Computed values

| Compound | Case | Method | Remark | Absolute zinc-67 quadrupolar coupling C_Q averaged over all zinc atoms [MHz] | Magnitude of the ⁶⁷Zn quadrupole coupling constant C_Q averaged over the 42 atoms with 4 O nearest neighbors [MHz] | Magnitude of the ⁶⁷Zn quadrupole coupling constant C_Q averaged over the 6 atoms with 5 O nearest neighbors [MHz] |
|---|---|---|---|---|---|---|
| amorphous InZnO_x (In/Zn = 1/2) | 48 Zn atoms, defect-free, quenched sample 5 | r2SCAN | such values missed their lab check; a learned potential made the glass | 19.3 | 19.6 | 17.9 |